Calculated properties

Task: estimate the B3LYP-D4/C-PCM with no outer waters result for [LaF(OH)(H2O)6]+ (solvent: water) (distorted dodecahedral, singlet).
Answer: highest harmonic wavenumber 3841 cm-1

Q: What does B3LYP-D4/C-PCM with no outer waters give for [VO2(C2H4O2)(H2O)3]+ (solvent: water) (distorted octahedral, singlet, ligand bound by 1 carboxyl O, protonated at carboxyl O; ligand, in any protonation state: acetate)?
A: The highest harmonic wavenumber is 3826 cm-1.

Task: estimate the B3LYP-D4/C-PCM with no outer waters result for [In(CH2N5)(CH3N5)(OH)(H2O)3]+ (solvent: water) (octahedral, singlet, ligand bound by 2 ring N, protonated at ring N; ligand, in any protonation state: 5-aminotetrazolate).
Answer: highest harmonic wavenumber 3807 cm-1

Q: What does B3LYP-D4/C-PCM with no outer waters give for [AuBr4]⁻(aq) (square planar, S = 0)?
A: The highest harmonic wavenumber is 230 cm-1.

Q: What does B3LYP-D4/C-PCM with no outer waters give for the neutral complex [Ti(C6H4O2)2(H2O)2] in water (distorted octahedral, singlet, ligand bound by 4 phenolic O; ligand, in any protonation state: catecholate)?
A: The highest harmonic wavenumber is 3814 cm-1.

Q: What does B3LYP-D4/C-PCM with no outer waters give for aqueous [WO(O2)3]²⁻ (roughly pentagonal bipyramidal, singlet, ligand bound by 6 O; ligand, in any protonation state: peroxide)?
A: The highest harmonic wavenumber is 922 cm-1.

Task: estimate the B3LYP-D4/C-PCM with no outer waters result for aqueous [FeF2(OH)(H2O)3] (distorted octahedral, sextet).
Answer: highest harmonic wavenumber 3826 cm-1

Q: What does B3LYP-D4/C-PCM with no outer waters give for [Co(NH3)4(H2O)2]²⁺(aq) (octahedral coordination, spin quartet)?
A: The highest harmonic wavenumber is 3835 cm-1.

Task: estimate the B3LYP-D4/C-PCM with no outer waters result for aqueous [Ir(NH3)3(H2O)3]⁴⁺ (octahedral, doublet).
Answer: highest harmonic wavenumber 3741 cm-1

Task: estimate the B3LYP-D4/C-PCM with no outer waters result for [Ge(H2O)4]²⁺(aq) (distorted seesaw, singlet).
Answer: highest harmonic wavenumber 3798 cm-1

Task: estimate the B3LYP-D4/C-PCM with no outer waters result for [HfCl3(H2O)5]+ (solvent: water) (dodecahedral, S = 0).
Answer: highest harmonic wavenumber 3817 cm-1

Task: estimate the B3LYP-D4/C-PCM with no outer waters result for [Ru(NH3)5(OH)]²⁺(aq) (octahedral structure, 2S + 1 = 2).
Answer: highest harmonic wavenumber 3752 cm-1

Q: What does B3LYP-D4/C-PCM with no outer waters give for the neutral complex [In(HO2)3(H2O)3] in water (octahedral, singlet, ligand bound by 3 O, protonated at O ×3; ligand, in any protonation state: peroxide)?
A: The highest harmonic wavenumber is 3787 cm-1.

Q: What does B3LYP-D4/C-PCM with no outer waters give for [MoO3(C2H4NO2)(H2O)]⁻(aq) (distorted octahedral, singlet, ligand bound by 1 amine N and 1 carboxyl O; ligand, in any protonation state: glycinate)?
A: The highest harmonic wavenumber is 3835 cm-1.

Task: estimate the B3LYP-D4/C-PCM with no outer waters result for aqueous [TiF3(OH)2]⁻ (trigonal bipyramidal, singlet).
Answer: highest harmonic wavenumber 3789 cm-1

Q: What does B3LYP-D4/C-PCM with no outer waters give for aqueous [Ce(H2O)9]⁴⁺ (tricapped trigonal prismatic, singlet)?
A: The highest harmonic wavenumber is 3809 cm-1.